Task: estimate the HSE result for orthorhombic Hf2Sn (Cmmm) (+2% isotropic strain within the (100) plane).
Answer: near-Fermi-level density of states (DOS, window half-width ≈ 0.2 eV) 0.543 states/eV per atom, E_strained − E_unstrained 7.031 meV atom⁻¹ and mean in-plane normal stress in the tension-positive convention 2.596 GPa